We ran HSE06 on Ca at the Hf position adjacent to an interstitial Li atom in monoclinic hafnium oxide (charge 0, spin 1/2, about C1 symmetry, nucleus: O with 2 Hf at 2.07 to 2.12 Å, 1 O at 2.29 Å and 1 Ca at 2.36 Å, with the most spin) (remark: this charge is never the stable one) and found that its p-projected spin magnetization within the atom's PAW sphere is 0.486 electrons.
When Li at the Al position adjacent to an interstitial H atom in wurtzite aluminum nitride (charge +1, spin 1, about Cs symmetry, nucleus: N with 4 Al at 1.88 to 1.90 Å, 2.92 Å from the atom with the most spin, mean of 2 alike) is calculated with HSE06 (remark: the ground state is unsure), the p-projected spin magnetization within the atom's PAW sphere is 0.028 electrons.